DFT results

T-phase (P42/nmc) Hf₀.₅Zr₀.₅O₂ (101) film with 6 layers of metal ions and vacuum on both sides, indexed on a 3.6 × 3.6 × 5.2 Å cell, Hf and Zr in alternate planes, bare, doped with 1 Sr for Hf and 1 O vacancy per 45 Å² cell, dopants in the middle layers by LDA on r2SCAN+rVV10 geometries (remark: not checked against measurements; the doped film is only metastable) -> E_sol vs. SrO (rock salt, consumed) and HfO₂ (monoclinic, released) 1.197 eV per Sr, absolute difference in vacuum-level step between the doped and undoped films 0.12 eV